{"compound": "Co₃Cu₃S₈", "space_group": "R-3m", "system": "substitutional Fe on the Cu site (6-fold site), 1 in 6", "method": "r2SCAN", "density of states within about 0.4 eV of the Fermi level [states/eV per atom]": 0.469, "spin polarisation near the Fermi level [%]": -1.32, "net spin moment of the cell [μB]": 2.08, "largest spin moment on one atom [μB]": 2.042}
{"compound": "C₃Mo₂NbW₃", "space_group": "P3m1", "system": "substitutional Ti on the Nb site, 1 in 4", "method": "r2SCAN+rVV10", "density of states within about 0.4 eV of the Fermi level [states/eV per atom]": 0.411}
{"compound": "TaSn3S4Se4", "space_group": "P2/m", "system": "Br substituting for Se (next to 3 Sn), 1 in 8", "method": "rVV10", "density of states within about 0.4 eV of the Fermi level [states/eV per atom]": 0.291}
{"compound": "Ta6Mo6S11NSe12", "system": "sheet", "method": "r2SCAN+SOC", "density of states within about 0.4 eV of the Fermi level [states/eV per atom]": 0.420}
{"compound": "HfZr5N6", "space_group": "P-6m2", "system": "Pb substituting for Zr (site 1 of 3), 1 in 20", "method": "SG4", "density of states within about 0.4 eV of the Fermi level [states/eV per atom]": 0.273}
{"compound": "LaMgZn", "space_group": "P31m", "system": "substitutional Ni on the Zn site (next to 6 La and 3 Mg), 1 in 9", "method": "MS0", "density of states within about 0.4 eV of the Fermi level [states/eV per atom]": 0.825}
{"compound": "Mg₃RhZn₈", "space_group": "R3m", "system": "substitutional Sn on the Zn site (site 3 of 4), 3.12% Sn", "method": "HSE06", "density of states within about 0.4 eV of the Fermi level [states/eV per atom]": 0.204}
{"compound": "Sc2WBiO8", "space_group": "Cmmm", "method": "optB88-vdW", "density of states within about 0.4 eV of the Fermi level [states/eV per atom]": 0.115}